Within DFT (r2SCAN), the (010) surface of Zn2SnSiN4 (space group Pmn21) is found to have an ionization potential (IP) of 5.39 eV.